DFT results

P (#64), black phosphorus structure, a < c < b, uniaxial tension along [100], other stresses relaxed
functional: r2SCAN+rVV10
gap between the layers (at 0% tensile strain): 3.223 Å
gap between the layers (at 1% tensile strain): 3.214 Å
gap between the layers (at 2.5% tensile strain): 3.195 Å
gap between the layers (at 5% tensile strain): 3.156 Å
gap between the layers (at 7.5% tensile strain): 3.105 Å
gap between the layers (at 10% tensile strain): 3.050 Å

layered hexagonal (held flat) ZnO with Se on 4.17% of the anion sites, Zn48O46Se2 supercell, zero stress
functional: DFT (r2SCAN)
remark: not checked against measurements
energy above the wurtzite phase: 154.0 meV per formula unit